{"compound": "Si-Si bond cleavage in Si(SiH3)2F-SiH3 (a cluster model of silicon) by HF in aqueous solution", "system": "3 extra explicit H2O, [etchant] = 1 M, associative pathway", "method": "ωB97M-V/SMD//B3LYP-D4", "remark": "this method missed its lab check; the vibrations don't confirm a saddle", "electronic energy of the second transition state relative to the separated reactants (Si-Si breaks and H transfer) [kJ/mol]": 44.4}
{"compound": "clean NiSi(010) (Pnma setting, b the shortest axis)", "system": "N atom (bonded to C and N, and to Si of the surface) of intact adsorbed benzotriazole, adsorbed at an areal density of 0.89/nm²", "method": "r2SCAN ΔSCF on r2SCAN+rVV10 geometries", "remark": "not checked against measurements; the thin slab distorts; the surface is metastable, as it has a lower form", "core-level N 1s binding-energy shift (relative to N bonded to N and C in gaseous benzotriazole, after adding the adsorbate-free surface's work function) [eV]": -1.33, "initial-state part of the N 1s shift (relative to N bonded to N and C in gaseous benzotriazole, after adding the adsorbate-free surface's work function) [eV]": 1.65, "final-state (screening) part of the N 1s shift (relative to N bonded to N and C in gaseous benzotriazole, after adding the adsorbate-free surface's work function) [eV]": -2.98}
{"compound": "zinc blende GaN with Mg on 4.17% of the cation sites and Zr on 4.17% of the cation sites", "system": "stress-free, one quasi-random Ga44Mg2Zr2N48 cell", "method": "r2SCAN+rVV10", "remark": "not checked against measurements", "lattice constant a [Å]": 4.519}
{"compound": "an isolated pair of neutral Ti and Xe atoms", "system": "lowest electronic state found, classical scattering by the repulsive part of the potential, by centre-of-mass energy", "method": "scalar-relativistic LDA", "remark": "not checked against measurements", "momentum-transfer cross section (at 100 eV) [Å²]": 4.88, "momentum-transfer cross section (at 300 eV) [Å²]": 2.93, "momentum-transfer cross section (at 1000 eV) [Å²]": 1.49, "momentum-transfer cross section (at 3000 eV) [Å²]": 0.759}
{"compound": "amorphous In-Ga-Zn-O (In:Ga:Zn = 1:1:4)", "system": "In atom (bonded to 6 O; to 5 O without the defect; 2.67 Å from the defect) at interstitial H (charge -1; as a hydroxyl; nearest metals Zn at 2.5 Å, In at 2.5 Å, Zn at 2.6 Å, Zn at 2.6 Å and In at 2.7 Å)", "method": "HSE06 on r2SCAN geometries", "remark": "such values missed their lab check, which had only other elements; a learned potential made the glass; it may ionize in a larger cell; metals trap two of the electrons, and in HSE06 such forms are almost never as stable as charge +1; includes a lasting rearrangement of the glass", "quadrupole coupling C_Q of ¹¹⁵In [MHz]": 90}
{"compound": "amorphous InGaZnO4", "system": "O atom (bonded to 1 In and 3 Zn; 3.32 Å from the defect) at interstitial H (charge -1; as a hydroxyl; nearest metals Zn at 2.3 Å, Zn at 2.5 Å, Ga at 2.6 Å, Zn at 2.6 Å and Ga at 2.7 Å)", "method": "LAK on r2SCAN geometries", "remark": "such values missed their lab check; a learned potential made the glass; metals trap two of the electrons, and in HSE06 such forms are almost never as stable as charge +1; the sign means little, as η is near 1", "quadrupole coupling C_Q of ¹⁷O [MHz]": -2.12}
{"compound": "reaction Cu(iPr-amd)* → Cu(CH3CH(CH2)NC(CH3)NCH(CH3)CH3)* + H* on Al-terminated θ-CuAl2(001) precovered with 3.8 CH3 per nm²", "system": "1.83 nm² cell, iPr-amd: N,N'-diisopropylacetamidinate", "method": "harmonic transition-state theory on rev-vdW-DF2", "remark": "this method missed its lab check on clean surfaces' barriers; the surface itself rearranges; the search may have missed a lower arrangement of the layer; may be too fast, as any rise to the separated fragments isn't counted", "log10 of the reaction probability per collision from the gas (300 °C, if the layer doesn't block it)": 0.0}
{"compound": "β-Si3N4", "space_group": "P63/m", "system": "Mg on Si's site next to a vacancy of N, on the N site with 3 Si neighbours at a mean 1.74 Å, net spin 1 μB at charge -2 and 0 μB at charge -3", "method": "DD-r2SCAN", "remark": "the pair isn't bound at some charges", "transition level above valence band (-2/-3) [eV]": 5.57, "transition level below conduction band (-2/-3) [eV]": 1.38}
{"compound": "gas-phase ion-pair formation e⁻ + W(CO)5(NCMe) → W(CO)5⁻ + MeCN⁺ + e⁻", "system": "NCMe: acetonitrile", "method": "PBE0-D3(BJ)//ωB97X-D3(BJ)", "remark": "not checked against measurements", "thermochemical threshold energy at 0 K [eV]": 11.08}
{"compound": "Na on free-standing 1L h-BN with a single-ring hexavacancy", "system": "adatom at its adsorption site, supercell with 66 sheet atoms", "method": "r2SCAN+rVV10", "highest filled level relative to the vacuum (on the atom's side) [eV]": -4.19, "lowest empty level relative to the vacuum (on the atom's side) [eV]": -2.77}
{"compound": "gaseous TaF5(C2H4)", "system": "name: (ethylene)pentafluorotantalum", "method": "ωB97M-V//ωB97X-D3(BJ)", "C 2p share of the extra electron's orbital in the relaxed anion [%]": 45, "Ta 5d share of the extra electron's orbital in the relaxed anion [%]": 33, "F 2p share of the extra electron's orbital in the relaxed anion [%]": 14, "share of the extra electron's orbital in the relaxed anion that lies outside the free atoms' occupied shells [%]": 5, "root-mean-square radius of the extra electron's orbital in the relaxed anion [Å]": 1.8}
{"compound": "gas-phase reaction Si2H6 + HF → SiH2(SiH3)F + H2", "method": "ωB97M(2)//PBE0-D3(BJ)", "reaction enthalpy at 298 K [kJ/mol]": -102.2}
{"compound": "aqueous-phase silicon–germanium bond oxidation of Si(OSiH3)2(GeH3)-GeH3 (a model cluster for SiGe covered by its native oxide) with H2O2 as the oxidant", "system": "explicit solvation by 3 extra waters, 1 molar etchant, oxidation in more than one elementary step", "method": "LC-ωPBE-D3(BJ)/SMD//B3LYP-D4", "remark": "this method missed its lab check", "Gibbs energy of the reactant complex relative to the separated reactants (25 °C) [kJ/mol]": 32.6, "Gibbs energy of the intermediate relative to the separated reactants (adduct, 25 °C) [kJ/mol]": 74.1, "Gibbs energy of the second transition state relative to the separated reactants (Ge-O forms, Si-Ge breaks, O-O breaks and 2 H transfers, 25 °C) [kJ/mol]": 119.6, "Gibbs energy of the product complex relative to the separated reactants (25 °C) [kJ/mol]": -441.3}
{"compound": "Mg-for-Si substitution in a freestanding monolayer of MoSi2N4", "method": "HSE06", "remark": "such sites, shapes and spins missed their lab check", "net spin moment (charge -2) [μB]": 0.0, "distance from the Mg atom to its nearest neighbour, N (charge -2) [Å]": 1.95, "Bader charge of the Mg atom (charge -2) [e]": 1.69}
{"compound": "cyclo[CH2CH2CH2CH2CHCH](ads) on RuAl(100), Al-terminated", "method": "rev-vdW-DF2", "zero-point energy change on adsorption [eV]": -0.05, "net Bader charge on the adsorbate [e]": -1.47, "work function change on adsorption (one adsorbate per 1.07 nm²) [eV]": 0.37, "highest harmonic wavenumber of the adsorbate [cm-1]": 2957}
{"compound": "gas-phase oxidative addition Mo(CH2CHCH2)Cp(CO) + H2O → MoH(CH2CHCH2)Cp(OH)(CO)", "method": "r2SCAN-D4//ωB97X-D3(BJ)", "remark": "the same calculation in ωB97M-V missed its lab check on activation energies; part of the path wasn't followed, so the barrier may be higher", "activation enthalpy at 298 K (from separated reactants, singlet path) [kJ/mol]": 0.1}
{"compound": "near-interface Ge dangling-bond defect backed by one Ge and two Si at SiO2 on relaxed Si0.25Ge0.75(001)", "system": "Si0.25Ge0.75 side of interface 1, d = 0.9 Å", "method": "HSE06", "remark": "one site in one model; one charge is only metastable; this method failed its lab check on Si and SiC", "transition level above valence band of Si0.25Ge0.75 (+1/0) [eV]": -0.44, "transition level below conduction band of Si0.25Ge0.75 (+1/0) [eV]": 1.27, "transition level above valence band of amorphous SiO2 (+1/0) [eV]": 3.92, "transition level below conduction band of amorphous SiO2 (+1/0) [eV]": 3.55}
{"compound": "gas-phase dissociative electron attachment e⁻ + TiH(NHMe)3 → Ti(NHMe)3 + H⁻", "method": "r2SCAN-D4//ωB97X-D3(BJ)", "remark": "not checked against measurements", "thermochemical threshold energy at 0 K [eV]": 2.12}
{"compound": "clean W(110) surface", "system": "reaction MoF6 → MoF6* (between the inhibitors) at a full inhibitor layer of acetylacetone (enol) (bound by Hacac → C5H7O2* + ½ H2; 2.7 per nm²), surface cell area 1.48 nm²", "method": "r2SCAN+rVV10", "remark": "not checked against measurements; the inhibitors move aside, over an unknown barrier", "reaction energy (from the separated reactants to the adsorbed products) [eV]": -2.06}
{"compound": "osmium (Os)", "space_group": "P63/mmc, hexagonal", "system": "isolated 0.22 nm thick (0001) slab, 1 ML, T = 300 K, I ∥ [1-100]", "method": "PBEsol on rescaled r2SCAN geometries", "remark": "not checked against measurements; the relaxation wasn't fully converged; functionals differ widely on its moments", "ballistic conductance per width [G₀/nm]": 11.0, "ballistic conductance per cross-sectional area [×10¹⁵ S/m²]": 3.97, "ratio to the bulk's ballistic conductance per area": 3.50, "ratio to the bulk's conductivity (at the same constant relaxation time)": 3.72, "share of the ballistic conductance in the majority spin channel [%]": 45}
{"compound": "one zinc atom on an unsupported 1T-PtS2 monolayer with two sulfur vacancies, one on each side, at the closest possible distance", "system": "adatom at its adsorption site, supercell with 46 sheet atoms", "method": "r2SCAN+rVV10", "highest filled level relative to the vacuum (on the atom's side) [eV]": -5.76, "lowest empty level relative to the vacuum (on the atom's side) [eV]": -5.02}
{"compound": "aqueous hydrolysis of the Si-N bond of Si(OSiH3)2(NH2)-NHSiH3 (SiON cluster model) assisted by H3PO4", "system": "3 extra explicit H2O, [etchant] = 1 M, associative pathway", "method": "ωB97M-V/SMD//B3LYP-D4", "remark": "this method missed its lab check", "electronic energy of the third intermediate relative to the separated reactants (adduct) [kJ/mol]": -116.9, "electronic energy of the fourth transition state relative to the separated reactants (2 H transfers) [kJ/mol]": -101.3, "electronic energy of the fourth intermediate relative to the separated reactants (adduct) [kJ/mol]": -121.4, "electronic energy of the fifth transition state relative to the separated reactants (Si-O breaks) [kJ/mol]": -86.3, "electronic energy of the fifth intermediate relative to the separated reactants (adduct) [kJ/mol]": -106.2, "electronic energy of the sixth transition state relative to the separated reactants (Si-N breaks) [kJ/mol]": -72.1}
{"compound": "elemental silicon (Si)", "system": "platinum on a lattice site next to arsenic on a lattice site, charge -1, spin 1, about C3v symmetry, nucleus: Si with 4 Si at 2.36 to 2.37 Å, 3.8 Å from the atom with the most spin, mean of 6 alike", "method": "HSE06", "remark": "the ground state is unsure; sensitive to the k-mesh; rough, as it's sensitive to the k-mesh; the isotropic part lacks core polarization", "principal ²⁹Si hyperfine value (smallest in size) [MHz]": -17.8, "principal ²⁹Si hyperfine value (middle in size) [MHz]": -18.9, "principal ²⁹Si hyperfine value (largest in size) [MHz]": -24.0}
{"compound": "clean Cu(111) surface", "system": "tetrakis(dimethylamido)zirconium adsorbed, surface cell area 0.88 nm²", "method": "optB88-vdW//r2SCAN+rVV10", "remark": "not checked against measurements; crowded by its periodic images", "molecular adsorption energy (negative if bound) [eV]": -1.67}